{"compound": "tetragonal CaO₆SrZr₂", "space_group": "#123", "method": "DFT (LDA)", "remark": "doubtful: it includes the strain energy of another functional's geometry", "formation energy [eV/atom]": -3.54}
{"compound": "cubic PbTiO3", "space_group": "Pm-3m", "system": "started as Pm-3m", "method": "DFT-PBEsol", "formation energy [eV/atom]": -2.40, "measured": "PbTiO3 (macedonite, P4mm): formation enthalpy -1198.7 kJ/mol (298.15 K)"}
{"compound": "Mg2SSe", "space_group": "R-3m", "method": "DFT-PBEsol", "formation energy [eV/atom]": -1.37}
{"compound": "HgMgSe2", "space_group": "P3m1", "method": "DFT (r2SCAN)", "formation energy [eV/atom]": -0.85}
{"compound": "rhombohedral AlMg₄Sb", "space_group": "#166", "method": "DFT-PBEsol", "formation energy [eV/atom]": -0.09}
{"compound": "orthorhombic GaNbO₆Pb₂", "space_group": "#38", "method": "DFT-PBE", "remark": "doubtful: it includes the strain energy of another functional's geometry", "formation energy [eV/atom]": -1.81}
{"compound": "NaLiTe2", "space_group": "P63/mmc", "method": "PBEsol+D3(BJ)", "remark": "doubtful: it includes the strain energy of another functional's geometry", "formation energy [eV/atom]": -0.64}
{"compound": "rhombohedral Al₃O₆Sc", "space_group": "#148", "method": "MACE-MPA-0+D3(BJ) (machine-learned potential)", "formation energy [eV/atom]": -3.31}
{"compound": "orthorhombic AlF₅Ta", "space_group": "#71", "method": "DFT (LDA)", "formation energy [eV/atom]": -2.74}
{"compound": "orthorhombic Al₂MoTi", "space_group": "#47", "method": "TPSS", "formation energy [eV/atom]": -0.31}
{"compound": "tetragonal EuS₄V", "space_group": "#141", "method": "DFT-PBEsol", "formation energy [eV/atom]": -1.10}
{"compound": "rhombohedral C₇Nb₆Ta", "space_group": "#166", "method": "r2SCAN+SOC", "remark": "doubtful: it includes the strain energy of another functional's geometry", "formation energy [eV/atom]": -0.70}